Simulation summary

Within HSE06, O-site Cl neighboring O-site F in baddeleyite (zirconium dioxide) (charge -1, spin 1/2, on the O site with 3 Zr at a mean 2.09 Å and the O site with 3 Zr at a mean 2.09 Å, about C1 symmetry, nucleus: F with 3 Zr at 2.16 to 2.35 Å, part of the defect, 4.63 Å from the atom with the most spin) (remark: this charge is never the stable one; in a test radical the isotropic part was over 25% off the all-electron value) is found to have an a_iso(¹⁹F) of 3.62 MHz and a ¹⁹F dipolar hyperfine coupling T (A∥ = A_iso + 2T) of 1.47 MHz.